Task: estimate the r²SCAN + SOC result for Ag2AuPSe4 [I-4].
Answer: spin splitting of the valence band 97 meV, conduction-band spin splitting 9 meV and conduction-band spin-splitting constant α 0.86 eV Å

Task: estimate the r²SCAN + SOC result for Sn2Se3S [Pm].
Answer: spin splitting of the valence band 9 meV and conduction-band spin splitting 8 meV

Task: estimate the r²SCAN + SOC result for Sr2Sc2(B2O5)(BO3)2 [P-1].
Answer: spin splitting of the valence band 0.00 meV, spin-splitting parameter α of the valence band 0.00 eV Å, conduction-band spin splitting 0.00 meV and conduction-band spin-splitting constant α 0.00 eV Å

Task: estimate the r²SCAN + SOC result for NaAlOSe [Pmc21].
Answer: spin splitting of the valence band 8 meV and conduction-band spin splitting 0.00 meV

Task: estimate the r²SCAN + SOC result for CsKIBr [R3m].
Answer: spin splitting of the valence band 0.00 meV and conduction-band spin splitting 0.00 meV

Q: What does r²SCAN + SOC give for Tl2CdF8 [C2/m]?
A: The spin splitting of the valence band is 0.00 meV, the spin-splitting parameter α of the valence band is 0.00 eV Å, the conduction-band spin splitting is 0.00 meV and the conduction-band spin-splitting constant α is 0.00 eV Å.

Q: What does r²SCAN + SOC give for PbLu2S4 [Pnma]?
A: The spin splitting of the valence band is 0.00 meV, the spin-splitting parameter α of the valence band is 0.00 eV Å, the conduction-band spin splitting is 0.00 meV and the conduction-band spin-splitting constant α is 0.00 eV Å.

Q: What does r²SCAN + SOC give for Mg2GeO4 [Imma]?
A: The spin splitting of the valence band is 0.00 meV, the spin-splitting parameter α of the valence band is 0.00 eV Å, the conduction-band spin splitting is 0.00 meV and the conduction-band spin-splitting constant α is 0.00 eV Å.

Q: What does r²SCAN + SOC give for MgZnSnO4 [Imma]?
A: The spin splitting of the valence band is 0.00 meV, the spin-splitting parameter α of the valence band is 0.00 eV Å, the conduction-band spin splitting is 0.00 meV and the conduction-band spin-splitting constant α is 0.00 eV Å.

Q: What does r²SCAN + SOC give for Ag3(AsF6)I2 [C2/m]?
A: The spin splitting of the valence band is 0.00 meV, the spin-splitting parameter α of the valence band is 0.00 eV Å, the conduction-band spin splitting is 0.00 meV and the conduction-band spin-splitting constant α is 0.00 eV Å.

Task: estimate the r²SCAN + SOC result for AgHfO(PO4) [C2/c].
Answer: spin splitting of the valence band 0.00 meV, spin-splitting parameter α of the valence band 0.00 eV Å, conduction-band spin splitting 0.00 meV and conduction-band spin-splitting constant α 0.00 eV Å

Task: estimate the r²SCAN + SOC result for C6H2KN3O7 [P21/m].
Answer: spin splitting of the valence band 0.00 meV, spin-splitting parameter α of the valence band 0.00 eV Å, conduction-band spin splitting 0.00 meV and conduction-band spin-splitting constant α 0.00 eV Å